Computed values

compound  symmetry  functional  ΔEf [eV per atom]
BeNb4C2  Cmcm, #63  r2SCAN meta-GGA  -0.55
AlCuSiSe4  I-4, #82  r2SCAN meta-GGA  -0.65
TeSeBr  P-1, #2  r2SCAN+rVV10  -0.15
SnLa3O  Pm-3m, #221  r2SCAN+rVV10  -1.73
SrAl9ZrO18B  P6_3, #173  r2SCAN meta-GGA  -3.32
VBi2O5  Ama2, #40  r2SCAN+U  -1.73
AlGa2N3  Imm2, #44  r2SCAN meta-GGA  -0.97
Ga6Cs2Ge3Te14  P-3m1, #164  r2SCAN+rVV10  -0.50